DFT results

Within TASK, a near-interface V_Si at the polar faces of 4H-SiC under nitrided SiO$_{2}$ (6.4 Å into the 4H-SiC from interface 2, the C face, (000-1), of 4H-SiC against nitrided SiO2, at a site bonded to 4 C) (remark: one site in one model; shallow levels aren't counted; the defect moves or rebonds away from this site) is found to have an equilibrium charge state for E$_{F}$ = E$_{VBM}$ of 4H-SiC of 2 e and an equilibrium defect charge with E$_{F}$ aligned to the bottom of the conduction band of 4H-SiC of -4 e.